DFT results

[r²SCAN+rVV10] bixbyite-structure Y2O3(111) fluorinated to 3.1 F per nm², top Y atom (originally bonded to 3 O and 3 F) carrying 1 acac (the surface has 1 F fewer), 1.94 nm² surface cell (remark: a state may be metastable): Bader charge q of the yttrium atom = 2.23 e, total ligand charge by Bader partitioning = -0.82 e, displacement of the Y atom away from the surface = 0.00 Å, shortest Y-surface bond distance, d_min = 2.16 Å, number of bonds still linking the Y atom to the surface = 5